Computed values

| crystal | space group | case | theory | result |
|---|---|---|---|---|
| tetragonal RbAgC2 | P4/mmm | - | r2SCAN+SOC | theoretical lowest direct bandgap 2.868 eV |
| tetragonal GaAl2P2Sb | I-4m2 | +3% biaxial strain in the (001) plane | PET-OMat-S (machine-learned potential) | strain energy 12.52 meV atom⁻¹; mean in-plane normal stress in the tension-positive convention 2.766 GPa |
| cubic TiMnRhPb | F-43m | - | HISS | shear modulus (VRH average) 104.1 GPa; Young's modulus E in the Hill approximation 264.1 GPa; elastic constant C11 305.2 GPa; elastic constant C12 132.7 GPa; elastic constant C44 118.0 GPa; ν (Hill average) 0.269 |
| tetragonal RbMg4P2Bi | P4/mmm | - | HSE06 hybrid DFT | theoretical lowest direct bandgap 1.385 eV |